A (11-20) slab of NiAs-type chromium monoantimonide (4.0 Å film) was studied in DFT (PBE), where its net spin moment equals 1.50 μ_B/atom.

beta-elemental tin (I4_1/amd) was studied in LDA (VWN), where its density of electronic states g(E) within roughly 0.2 eV on either side of the Fermi level equals 0.485 states/eV per atom and its avg. Fermi velocity vF equals 12.49 10⁵ m/s.

V substituting for Ti in TiTaSi4 (F222) (1 in 6) was studied in DFT (PBE), where its density of electronic states g(E) within roughly 0.4 eV on either side of the Fermi level equals 0.315 states/eV per atom.

Within DFT (PBE), a (11-20) slab of PdBeF6 (R-3) (9.6 Å film) is found to have an average distance from each atom to its closest neighbor of 1.696 angstrom, a slab thickness between the outermost nuclei of 11.73 angstrom and a closest atom–atom distance of 1.520 angstrom.

Experiment gives Au (fcc, Fm-3m) a work function of 5.26 eV (single crystal, (111) face). The (111) surface of Au (Im-3m) (17.8 Å film) was studied in DFT (PBEsol), where its electron work function equals 5.08 eV.

Within PBE0@PBE, the (100) surface of SnGeO4 (P-421m) (7.0 Å film) is found to have an electron affinity (EA) of 5.83 eV.

AgCu3Co4 (P-6m2) was studied in WC (remark: doubtful: it includes the strain energy of another functional's geometry), where its formation energy referenced to the P-6m2 phases of CoAg and CoCu equals 25.66 meV/atom.

Within DFT (PBE), a neutral tin antisite on the cadmium site in SnCdPt2 (P-6m2) (32-atom cell) is found to have a density of electronic states g(E) within roughly 0.4 eV on either side of the Fermi level of 0.362 states/eV per atom.